Computed values

We ran RPBE//rev-vdW-DF2 on the reaction AlH3Cl* + Cu* → AlH2Cl* + CuH* on Al/Cu-terminated η2-CuAl(001) (axes b < c < a) (remark: no saddle was found on the path) and found that its energy barrier of the proposed pathway from the isolated adsorbed reactants is 0.62 eV.